Computed values

Q: What does HISS give for near-interface O vacancy in SiO2/Si(001) (within a-SiO2, 3.1 Å beyond interface 2, first shell of 2 Si) (remark: one site in one model; shallow levels aren't counted)?
A: The single stable charge state over the full range of EF in the Si gap is 0.00 e.

Task: estimate the HSE result for near-interface O interstitial in HfSiO4/Si(001) (0.8 Å into the Si from interface 2, the lower (001) face of Si against HfSiO4, bonded to 2 Si at charge 0, bonded to 1 Hf + 1 Si at charge -2) (remark: one site in one model; shallow levels aren't counted).
Answer: single stable charge state over the full range of EF in the Si gap 0.00 e